Simulation summary

We ran LC-ωPBE-D3(BJ)/SMD//B3LYP-D4 on aqueous-phase Si–C scission by F⁻ in the SiF3-CH2SiH3 cluster model of SiC or SiCO (with 3 extra explicit water molecules and 1 M etchant, via an associative route) (remark: this method missed its lab check) and found that its Gibbs free energy of association of the separated reactants into the reactant complex at 25 °C is 36.3 kJ/mol, its Gibbs free energy of the first intermediate (adduct) relative to the separated reactants at 25 °C is -3.8 kJ/mol, its Gibbs free energy of TS2 (Si–O bond formation) relative to the separated reactants at 25 °C is 21.6 kJ/mol, its ΔG of the second intermediate vs. separated reactants (adduct, 25 °C) is 19.7 kJ/mol, its Gibbs energy of the third transition state relative to the separated reactants (Si-C breaks and H transfer, 25 °C) is 117.8 kJ/mol and its Gibbs free energy change from the separated reactants to the product complex at 25 °C is -89.6 kJ/mol.

We ran transition-state theory on RPBE with PBEsol's prefactor on Cu/Cu(111), single adatom at a B-type step with alternating Cu and W edge atoms (remark: the same calculation in r2SCAN+rVV10 missed its lab check on barriers; the added element's arrangement is assumed; only a scale, as the barrier is under 3 kT) and found that its Γ_hop per path on the terrace at 25 °C is 3.1e+11 s⁻¹, its Γ_hop per path on the terrace at 100 °C is 4.4e+11 s⁻¹, its Γ_hop per path on the terrace at 250 °C is 6.8e+11 s⁻¹ and its Γ_hop per path on the terrace at 400 °C is 8.6e+11 s⁻¹.

We ran B3LYP-D4/C-PCM on the first transition state in the aqueous cleavage of the Si-C bond of Si(OH)3-CH(SiH3)2 (a cluster model of SiC or SiCO) by water (3 further explicit waters, in pure water, associative path; at this point: Si-O forms and 2 H transfers) and found that its Si–C_LG distance (LG: leaving group) is 1.898 Å, its magnitude of the imaginary frequency ν‡ is 698 1/cm, its Si···O distance for the bond being formed is 1.841 Å and its angle of the bond being formed to the leaving-group bond is 90 degrees.

When the Σ67 (776)[1-10] symmetric tilt grain boundary in bcc W is calculated with r²SCAN + Landauer transport (remark: this method missed its lab check; may not be converged), the AR is 1.46 fΩ m², the mean electron reflectance is 55.2 % and the Landauer conductance divided by cross-sectional area is 0.3783 ×10¹⁵ S/m².

We ran r²SCAN on r²SCAN+rVV10 geometries on the reaction Si-C + HF → Si-F + H-C of one molecule with one Si-C bond in hydrogenated amorphous silicon carbonitride (SiCN:H) with 39% H (modelled as Si36N22C28H54) (at the bond with the lowest transition state found) (remark: barely checked against measurements; the glass is a bond-switching model; probably about 0.2 eV too low, to judge by coupled cluster on molecules) and found that its barrier height from the molecule's lowest-energy configuration adjacent to the bond is 0.57 eV.

When the Cl-decorated asymmetric Σ75 (3 -4 0)/(2 -11 10) grain boundary (52.2°) in bcc Mo (lowest-energy configuration from the search, coverage 2.69 nm⁻²) is calculated with r²SCAN + Landauer transport (remark: this method missed its lab check on pure metals' clean boundaries; the solute changed the boundary's structure), the increase in resistance-area product over the clean boundary is 0.212 fΩ m², the AR is 1.16 fΩ m², the ⟨R⟩ for electrons impinging from the (3 -4 0) grain is 58.0 %, the ⟨R⟩ for electrons impinging from the (2 -11 10) grain is 57.3 % and the Landauer conductance divided by cross-sectional area is 0.4985 ×10¹⁵ S/m².

We ran r2SCAN on cleavage on the (110) plane of cubic SiC (F-43m, no. 216) (both surfaces Si–C terminated, initial interplanar distance 1.54 Å at the cleavage plane) (remark: on a k-mesh that may miss the band edges) and found that its computed bandgap after rigid cleavage with the two halves far apart is 0.31 eV.

We ran r2SCAN on a gallium dangling bond back-bonded to three nitrogen atoms near the interface of Si3N4 on polar GaN faces (0.6 Å into the GaN from interface 1, the Ga face, (0001), of GaN against Si3N4, total charge +1, reaction: Ga-H + H on an anion → bare Ga + H2) (remark: one path at one site in one model; only H's modes are counted; not checked against measurements) and found that its vibrational zero-point term in the forward activation barrier for ¹H is -0.154 eV, its ΔZPE of the forward barrier for D is -0.109 eV, its change in reverse barrier height due to zero-point energy, H case is -0.063 eV, its zero-point contribution to the barrier of the back reaction with deuterium is -0.045 eV, its reaction-energy shift from zero-point motion for ¹H is -0.091 eV and its ZPE correction to ΔE_rxn with D in place of H is -0.064 eV.

We ran RPBE on r²SCAN geometries on the recoil ejection of Br from the surface of initially clean Si(100)-p(2×2) (asymmetric dimers) with 3.4 HBr/nm² added (1.18 nm² slab at 0 K, outermost Br launched along the outward normal, 1 bond to substrate Si) (remark: the same calculation in r2SCAN missed its lab check on differences between elements' cohesive energies) and found that its energy required to fully detach neutral Br without re-optimisation of any atomic positions is 3.33 eV.

When a short-circuited Pt(111)/wurtzite Al0.67Sc0.33N(0001)/Pt(111) capacitor (10 cation planes thick, ordered alloy with zigzag chains of the rarer cation, fcc Pt strained to fit the film, abrupt single-domain model, at the interface that the polarization points toward) is calculated with r²SCAN+rVV10 (remark: not checked against measurements), the areal density of Al(film)–Pt(electrode) contacts is 7.2 per nm², the shortest Al(film)–Pt(electrode) distance is 2.53 Å, the mean interfacial bond length between film Al and electrode Pt is 2.54 Å, the areal density of Sc(film)–Pt(electrode) contacts is 14.5 per nm², the shortest Sc(film)–Pt(electrode) distance is 2.70 Å and the mean interfacial bond length between film Sc and electrode Pt is 3.13 Å.

We ran HSE06 on r²SCAN geometries on an O atom (bonded to 3 Ga and 1 Zn; 2.96 Å from the defect) at interstitial H (charge +1; as a hydroxyl; nearest metals Ga at 2.4 Å, Ga at 2.5 Å, Zn at 2.8 Å, Zn at 2.9 Å and Zn at 3.3 Å) in Ga-Zn-O in the amorphous phase (Ga:Zn at. ratio 2:1) (remark: such values missed their lab check; a learned potential made the glass; includes a lasting rearrangement of the glass) and found that its nuclear quadrupole coupling constant C_Q of ¹⁷O is 2.57 MHz.

We ran r²SCAN+rVV10 on a surface O atom (bonded to Si, and to B of the adsorbate; level with the adsorbate-free surface's top heavy atom) beside reacted BCl3 (split into BCl2 (on O) and Cl (on Si)) on SiO2 (amorphous, 4.1 surface F per nm²) (adsorption density 0.69 nm⁻²) (remark: one small patch, and a learned potential made the glass; the surface is metastable, as it has a lower form; other products may be lower) and found that its oxygen–silicon bond length is 1.62 Å and its distance from surface O to the bonded B atom of the adsorbate is 1.34 Å.

When the surface dissociation step CH3CH2CH3* + * → CH3CH2CH2* + H* on Hf/N-terminated HfN(100) is calculated with rev-vdW-DF2 (remark: not checked against measurements; the program warned about an electronic state), the reaction energy at infinite separation of the adsorbed species is -0.11 eV.

When an inhibitor layer of (tert-butyl)(dimethylamino)dimethylsilane (bound by SiMe2(tBu)(NMe2) + H* → SiC6H15* + C2H7N) on amorphous HfO2 with 6.7 OH per nm² (1.19 nm² cell) is calculated with HSE06-D3(BJ)//r²SCAN+rVV10 (remark: r2SCAN+rVV10 missed its lab check on layers' densities and losses; one patch of a glass that a learned potential made; this layer may not form), the reaction energy per molecule for raising the grafting density from 0 to 0.8 nm⁻² is -1.16 eV, the reaction energy per molecule for raising the grafting density from 0.8 to 1.7 nm⁻² is -1.44 eV and the reaction energy per molecule for raising the grafting density from 1.7 to 2.5 nm⁻² is 0.00 eV.

When the gas-phase reaction Ti(tBu)4 → Ti(tBu)3 + tBu is calculated with ωB97M(2)//PBE0-D3(BJ), the BDE at 298 K is 213.2 kJ/mol.

We ran r²SCAN+rVV10 on H2 adsorbed on hydroxylated monoclinic ZrO2(-111), with 4.5 bridging OH per nm², carrying the product of O-H* + MoO2Cl2 → O-MoO2Cl* + HCl (1.33 nm² supercell) (remark: the precursor's own reaction is doubtful) and found that its closest approach of the molecule's H to any surface Zr atom is 2.55 Å and its Bader net charge of the adsorbate is 0.01 e.

When an O atom (bonded to 2 Ga and 1 Zn; 3.68 Å from the defect) at an O vacancy (charge +2; the missing O was bonded to 2 Ga and 1 Zn; nearest metals Ga at 2.1 Å, Ga at 2.7 Å, Zn at 2.7 Å, Ga at 3.4 Å and Zn at 3.9 Å) in amorphous InGaZnO4 (cooled at 270 K/ps) is calculated with HSE06 on r²SCAN geometries (remark: such values missed their lab check; a learned potential made the glass), the nuclear quadrupole coupling constant C_Q of ¹⁷O is 4.59 MHz.

We ran transition-state theory on r²SCAN-D4//PBE0-D3(BJ) on the gas-phase reaction Si(NHiPr)(OMe)3 → Si(NH2)(OMe)3 + propene (remark: not checked against measurements) and found that its log10 of the high-pressure-limit unimolecular rate constant k∞ in s⁻¹ at 200 °C is -19.3, its log10 of the high-pressure-limit unimolecular rate constant k∞ in s⁻¹ at 300 °C is -13.6 and its log10 of the high-pressure-limit unimolecular rate constant k∞ in s⁻¹ at 400 °C is -9.6.

When a Si dangling bond (backed by two Si and one Ge, a centre of the Pb family) near the interface of SiO2 on Si0.75Ge0.25(001) strained to the silicon lattice (0.9 Å into the Si0.75Ge0.25 from interface 1, total charge 0, reaction: Si• + H2 → Si-H + H) is calculated with HISS (remark: one path at one site in one model; the released atom ends up bonded, not free; the same calculation in HSE06 missed its lab check), the forward energy barrier is 1.06 eV.

When Y substituting for W in tungstenite (WS2) (P6_3/mmc, no. 194) is calculated with DD-RSH-CAM + a hydrogenic model with r²SCAN's band mass (remark: the carriers may be the host's own; this method missed its lab check), the acceptor level (0/-) above E_v is 0.09 eV and the acceptor level (0/-) below E_c is 1.52 eV.

When dichlorobis(cyclopentadienyl)hafnium adsorbed on a full inhibitor layer of aniline (bound by aniline → C6H6N* + ½ H2; 1.9 per nm²), less one molecule per cell, on bare (0001) face of ruthenium (1.57 nm² supercell) is calculated with rev-vdW-DF2//r²SCAN+rVV10 (remark: not checked against measurements), the molecular adsorption energy (negative if bound) is -1.30 eV.

When Al(CH3)2Cl2(ads) → Al(CH3)Cl2(ads) + CH3(ads) on mixed-terminated (Al/Rh) RhAl(110) is calculated with optB88-vdW//rev-vdW-DF2 (remark: this method puts whole depositions too far uphill), the reaction energy at infinite separation of the adsorbed species is -0.35 eV.

We ran r2SCAN on polar orthorhombic (Pca21) HfO2 with Ca on 6.25% of the cation sites and compensating vacancies on 3.12% of the O sites (stress-free, one quasi-random Hf30Ca2O62 cell, uniform polarization reversal through the tetragonal structure) (remark: not checked against measurements; the tetragonal structure is distorted) and found that its activation barrier for ferroelectric switching is 56.0 meV per formula unit, its ΔE(reversed − initial), same dopant site occupancy is 40.1 meV per formula unit and its P_sp (half the switching charge along c) is 43.3 μC/cm².

When gas-phase abstraction from GeCl2 by SiH3 to form GeCl and SiH3Cl is calculated with r²SCAN-D4//ωB97X-D3(BJ) (remark: the same calculation in ωB97M-V missed its lab check on activation energies; the saddle lies below the separated products), the enthalpic barrier at 298 K from infinitely separated reactants along the doublet reaction path is -46.0 kJ/mol.